Computed values

We ran r2SCAN meta-GGA on RhAlGe (F-43m) and found that its volumetric mass density is 6.81 g/cc, its ΔE vs. competing phases is 243 meV/atom, its atomization energy per atom is 4.84 eV per atom and its D(EF) is 0.47 per eV per atom.
When VW₈In (#139) is calculated with DFT (PBEsol), the volumetric mass density is 16.66 g/cc, the ΔE vs. competing phases is 72 meV/atom and the D(EF) is 0.62 per eV per atom.
We ran r2SCAN meta-GGA on Ti₂₃S₂₅ (#6) and found that its volumetric mass density is 4.30 g/cc, its atomization energy per atom is 5.40 eV per atom and its D(EF) is 0.246 per eV per atom.
We ran r2SCAN meta-GGA on Mn13Pt6Sb13 (R3) and found that its volumetric mass density is 8.35 g/cc, its ΔE vs. competing phases is 81 meV/atom, its atomization energy per atom is 3.77 eV per atom and its D(EF) is 0.27 per eV per atom.